{"compound": "TiW", "space_group": "P4/mmm", "method": "r2SCAN-L", "density of states within about 0.4 eV of the Fermi level [states/eV per atom]": 1.538}